Simulation summary

Task: estimate the MS0 result for ZrWTi2 in Fm-3m.
Answer: D(E) averaged from about 0.2 eV below to about 0.2 eV above E_F 1.830 states/eV per atom and mean Fermi speed 3.560 10⁵ m/s

Task: estimate the r2SCAN result for Sc2InAl3N6 in #164 (+0.8% (0001) biaxial strain).
Answer: lowest optical phonon frequency at Γ (imaginary shown as negative) 96.03 cm^-1, lattice thermal conductivity (κ_xx + κ_yy + κ_zz)/3 at 300 K 10.01 W/(m K), phonon thermal conductivity κ_ph in the plane normal to c at 300 K 11.09 W/(m K), lattice thermal conductivity in the c direction at 300 K 7.843 W/(m K) and orientation-averaged phonon thermal conductivity at 300 K for isotopically pure material 10.01 W/(m K)